Calculated properties

[r2SCAN+rVV10] OH-terminated SiO2(101) (α-cristobalite, single silanols, 4.9 OH nm⁻²), etch step (*O)3GeF + HF(g) → (*O)2GeF2 + *OH (HF breaking the Ge-O back bond; Ge in place of the reacting Si atom), 1.63 nm² cell (remark: this method missed its lab check on barriers; a lower path may exist): activation energy Ea with respect to the adsorbed reactant state = 1.28 eV, saddle-point energy relative to the separated-reactant asymptote = 0.60 eV, activation energy of the reverse reaction = 0.85 eV